At the DFT (r2SCAN) level, Bi₁₂NiO₂₀ in I23 shows a volume of 16.0 Å3/atom.

According to r2SCAN+rVV10, the (101̄) face of Sb₂AsS₂ in C2/m (top layer S, then Sb and As, from the bulk band edges) has an ionisation energy of 5.02 eV.